Calculated properties

r2SCAN ΔSCF on r2SCAN+rVV10 geometries run on Ir(111) with a quarter monolayer of O adsorbed at fcc hollows in a (2×2) pattern, O atom (bonded to C; O-C 1.17 Å) of intact adsorbed CoCp(CO)2, surface coverage 0.98 nm⁻² (remark: its lab check passed, but had no case like this; partly dissociated, with a bond stretched by over 18%; at best metastable, as a reacted form is lower; a bond of the surface opens) finished: core-level O 1s binding energy (from the Fermi level, calibrated to one measured line) = 531.05 eV
r2SCAN ΔSCF on r2SCAN+rVV10 geometries run on pristine surface of amorphous Al2O3, surface O atom (bonded to 2 Al, and to Al of the adsorbate; level with the adsorbate-free surface's top heavy atom) beside intact adsorbed AlMe2Cl, surface coverage 0.90 nm⁻² (remark: its lab check passed, but had no case like this; one small patch, and a learned potential made the glass; at best metastable, as a reacted form is lower) finished: core-level O 1s binding energy (from the vacuum level of the adsorbate-free surface, calibrated to one measured line) = 536.89 eV, core-level O 1s binding-energy shift (relative to the substrate's own line) = 0.02 eV, initial-state part of the O 1s shift (relative to the substrate's own line) = -0.12 eV, final-state (screening) part of the O 1s shift (relative to the substrate's own line) = 0.14 eV
HSE06 ΔSCF on r2SCAN+rVV10 geometries run on silanol-terminated SiO2 (α-cristobalite, (101) face) with 4.9 single ≡Si–OH sites per nm², O atom (in C6H20HfN3O3Zr; bonded to H and Zr; accepting an H bond from O) of the adsorbed product of the step Zr-O-H* + Hf(NMe2)4 → Zr-O-Hf(NMe2)3* + HNMe2 (earlier: ZrCl4 binds at O-H and loses Cl as HCl, then H2O replaces the grafted group's Cl with OH, releasing HCl (three times)), surface coverage 0.61 nm⁻² (remark: its lab check passed, but had no case like this; the product may have lower forms) finished: core-level O 1s binding energy (from the vacuum level of the adsorbate-free surface, calibrated to one measured line) = 537.81 eV, core-level O 1s binding-energy shift (relative to the substrate's own line) = -0.14 eV
r2SCAN ΔSCF on r2SCAN+rVV10 geometries run on (100)-oriented Si0.5Ge0.5 with a bare surface (tilted dimers, p(2×2) superstructure), O atom (bonded to H and C, and to Si of the surface) of intact adsorbed MeOH, surface coverage 0.82 nm⁻² (remark: one random arrangement of the alloy; less sure, as electrons probably drifted into a level that the hole pulls down) finished: core-level O 1s binding energy (from the vacuum level of the adsorbate-free surface, calibrated to one measured line) = 539.72 eV
PBEsol ΔSCF on r2SCAN+rVV10 geometries run on bare (0001)-oriented cobalt surface, O atom (in CH3O2S; bonded to S, and to Co of the surface) of reacted MeSO3H (split into CH3O2S (on Co) and OH (on Co)), surface coverage 1.19 nm⁻² (remark: its lab check passed, but had no case like this; other products may be lower) finished: core-level O 1s binding energy (from the Fermi level, calibrated to one measured line) = 530.98 eV
r2SCAN ΔSCF on r2SCAN+rVV10 geometries run on hydroxylated monoclinic HfO2(-111), with 2.3 terminal OH and 2.3 bridging OH per nm², surface O atom (bonded to O and 3 Hf; 2.2 Å below the adsorbate-free surface's top heavy atom; one of 2 alike) beside reacted ClF3 (split into ClF2 (on Hf) and F (on Hf)), coverage 0.76 per nm² (remark: its lab check passed, but had no case like this; other products may be lower; less sure, as electrons probably drifted into a level that the hole pulls down) finished: core-level O 1s binding energy (from the vacuum level of the adsorbate-free surface, calibrated to one measured line) = 537.53 eV, core-level O 1s binding-energy shift (relative to the substrate's own line) = 2.32 eV, final-state (screening) part of the O 1s shift (relative to the substrate's own line) = 0.13 eV
PBEsol ΔSCF on r2SCAN+rVV10 geometries run on bare (111)-oriented platinum surface, O atom (in ClMoO2; bonded to Mo, and to Pt of the surface) of the adsorbed product of the step MoO2Cl2 → MoO2Cl* + Cl*, surface coverage 0.94 nm⁻² (remark: its lab check passed, but had no case like this; the program warned about the relaxation's electronic state; the product may have lower forms) finished: core-level O 1s binding energy (from the Fermi level, calibrated to one measured line) = 529.99 eV
RPBE ΔSCF on r2SCAN+rVV10 geometries run on bare (111)-oriented copper surface, O atom (in OH; bonded to H, and to 3 Cu of the surface) of reacted H2O2 (split into 2 × OH (on Cu)), surface coverage 1.14 nm⁻² (remark: other products may be lower) finished: core-level O 1s binding energy (from the Fermi level, calibrated to one measured line) = 531.17 eV